Compound, Case, Method, Remark, Result
amorphous HfO2 with 6.7 OH per 100 Å² of surface, "reaction [C2H5O]* + HfI4 → I* + [C2H5O]HfI3 at a full inhibitor layer of ethanol (bound by EtOH + OH* → C2H5O* + H2O; 5.9 per nm²), 1.19 nm² cell", optB88-vdW//r²SCAN+rVV10, not checked against measurements; in the adsorbed product the ligand only bridges to the surface; one patch of a glass that a learned potential made, ΔE_rxn (separated reactants → adsorbed products) -0.35 eV
reaction CpH* → (Cp)* + H* on Si-terminated TiSi(210) (axes b < c < a), -, RPBE//rev-vdW-DF2, not checked against measurements, ΔE_rxn (species adsorbed separately) -0.75 eV